Computed values

A neutral Rh vacancy (V_Rh) in MoRh2Co [No. 139] (32-atom cell) was studied in DFT-r2SCAN, where its mean outward NN displacement Δr around the defect equals -0.035 Å and its maximum atomic displacement in the host lattice equals 0.056 Å.
A neutral Mg vacancy (site 1 of 2) in Mg2Pb2SnS5 [R3m] (30-atom cell) was studied in DFT-HSE06, where its mean outward NN displacement Δr around the defect equals 0.221 Å and its maximum atomic displacement in the host lattice equals 0.330 Å.
A neutral Sb vacancy (V_Sb) in HfZrCSb [No. 186] (32-atom cell) was studied in DFT-r2SCAN, where its mean outward NN displacement Δr around the defect equals -0.013 Å and its maximum atomic displacement in the host lattice equals 0.070 Å.
A neutral In vacancy (V_In) (site 2 of 2) in Ag15In4Sn [No. 123] (40-atom cell) was studied in DFT-r2SCAN, where its mean outward NN displacement Δr around the defect equals -0.060 Å and its maximum atomic displacement in the host lattice equals 0.097 Å.
A neutral S antisite on the Se site (S_Se) (site 1 of 7) in Zn8SSe7 [No. 160] (48-atom cell) was studied in DFT-HSE06, where its mean outward NN displacement Δr around the defect equals -0.087 Å and its maximum atomic displacement in the host lattice equals 0.094 Å.
Within DFT-r2SCAN, a neutral Sb vacancy (V_Sb) in In3GaAs3Sb [No. 25] (32-atom cell) is found to have a mean outward NN displacement Δr around the defect of -0.311 Å and a maximum atomic displacement in the host lattice of 0.659 Å.
Within DFT-r2SCAN, a neutral Sb vacancy (site 2 of 2) in CsNaMg2Sb2 [P4mm] (24-atom cell) is found to have a mean outward NN displacement Δr around the defect of -0.064 Å and a maximum atomic displacement in the host lattice of 0.078 Å.
A neutral As antisite on the P site (As_P) (site 2 of 2) in In6P2AsSb3 [No. 25] (24-atom cell) was studied in DFT-r2SCAN, where its mean outward NN displacement Δr around the defect equals 0.059 Å and its maximum atomic displacement in the host lattice equals 0.067 Å.